Computed values

| crystal | symmetry | system | theory | result | experiment |
|---|---|---|---|---|---|
| rhombohedral AuBa2BrS2 | R-3m | - | DFT-HSE06 | computed minimum vertical band gap 3.884 eV; direction-averaged hole mass mh (harmonic mean) 3.098 m0 | - |
| orthorhombic GaInPSb | P222_1 | in the unit cell of InAlPSb | DFT-HSE06 | computed minimum vertical band gap 0.443 eV | - |
| cubic AlC4LiN4 | P-43m | - | DFT-HSE06 | computed minimum vertical band gap 7.805 eV; Hill shear modulus 3.82 GPa; VRH-averaged elastic modulus E 10.92 GPa; C11 28.64 GPa; C12 24.55 GPa; C44 5.80 GPa | - |
| orthorhombic GeHfO4 | Cmmm | - | DFT-HSE06 | computed minimum vertical band gap 3.422 eV; median optical transition energy 11.84 eV | - |
| tetragonal CaO3Ti | I4/mcm | - | mBJ | computed minimum vertical band gap 3.351 eV | CaO3Ti (orthorhombic perovskite, Pnma): smallest direct gap 3.5 eV (Gamma-Gamma, approximate) |
| triclinic C10H5ClO3 | P-1 | - | HSE06+D3 | computed minimum vertical band gap 4.056 eV | - |
| SNF3 | Pnma | at 2 GPa | DFT (LDA) | computed minimum vertical band gap 3.643 eV | - |
| tetragonal GaIn2P3 | P-4m2 | - | DFT-HSE06 | computed minimum vertical band gap 1.587 eV | - |
| monoclinic Se6SnZr2 | C2/m | - | rev-vdW-DF2 | computed minimum vertical band gap 0.533 eV | - |
| tetragonal Be2CdHgSe4 | I-42m | - | DFT-HSE06 | computed minimum vertical band gap 1.986 eV; direction-averaged hole mass mh (harmonic mean) 0.299 m0 | - |
| monoclinic C18H8N4S2 | C2/m | at 1 gigapascals | vdW-DF2 | computed minimum vertical band gap 0.650 eV | - |
| monoclinic C24F16N2 | P2_1/c | - | HSE06+D3(BJ) | computed minimum vertical band gap 2.481 eV | - |